Computed values

1. Cd3PbS4 [Cm], (010) slab, 8.4 Å thick film: HSE06 electron affinity 3.3 eV
2. ordered In0.5Al0.5As0.5Sb0.5 [Pmn21], (100) slab, 6.5 Å thick film: r2SCAN electron affinity 4.3 eV
3. AuK5Cl4 [C2/m], (110) slab, 12.6 Å thick film: LDA electron affinity 2.0 eV
4. AlAgSe2 [P3m1], (11-20) slab, 7.4 Å thick film: SCAN electron affinity 3.6 eV
5. HfCu2Se3 [P21/m], two-dimensional crystal, number of layers: 2: rVV10 electron affinity 4.5 eV
6. ordered AlAs0.5Sb0.5 [Pmc21], (010) slab, 7.2 Å thick film: HSE06 electron affinity 3.9 eV
7. alpha-PbO2 [Pbcn], (010) surface, 5.9 Å film: GAM electron affinity 6.7 eV
8. Hf2S3Se [Pm], sheet, 2 layers: LDA electron affinity 5.4 eV
9. Ca2SrTe3 [Immm], (010) slab, 12.8 Å thick film: HSE06 electron affinity 2.5 eV
10. ordered Hg0.25Zn0.75S0.75Se0.25 [R3m], (11-20) slab, 7.8 Å thick film: r2SCAN electron affinity 4.1 eV
11. ordered InTe0.625Se0.125S0.25, two-dimensional crystal: HSE06 (remark: doubtful) electron affinity 4.1 eV
12. LiCdBO3 [P-1], (001) surface, 11.0 Å film: HSE06 electron affinity 2.6 eV
13. InScS3 [Cmc21], two-dimensional crystal, number of layers: 2: r²SCAN+D3(BJ) electron affinity 4.5 eV
14. InSbS3 [C2/m], two-dimensional crystal, number of layers: 2: r²SCAN+D3(BJ) electron affinity 4.6 eV
15. Hg3BeS4 [I-42m], (100) slab, 14.0 Å thick film: r²SCAN+D3(BJ) electron affinity 5.7 eV
16. PtAcI, Br replacing I in a sheet, with 5.56% bromine: r2SCAN electron affinity 3.9 eV
17. BaZnO2 [Pnma], (100) surface, 11.9 Å film: r²SCAN+SOC electron affinity 1.4 eV
18. NaCuBrI [P3m1], (11-20) surface, 10.8 Å film: AM05 electron affinity 2.0 eV
19. HfZrSSe3 [Cm], sheet, 2 layers: rVV10 electron affinity 5.3 eV
20. BSe [R3m], two-dimensional crystal, number of layers: 4: HSE06+D3 electron affinity 2.8 eV
21. Au2RbAsS4 [I222], (010) slab, 11.8 Å thick film: PBEsol electron affinity 4.1 eV
22. ordered In0.75Ga0.25Te0.5Se0.5 [Pm], two-dimensional crystal, 1L: HSE06+D3 (remark: doubtful) electron affinity 4.2 eV
23. Tl2SrO2 [R-3m], two-dimensional crystal, number of layers: 3: HISS electron affinity 2.8 eV
24. ordered Cd0.75Hg0.25S0.5Se0.5 [R3m], (11-20) slab, 6.3 Å thick film: LDA electron affinity 4.5 eV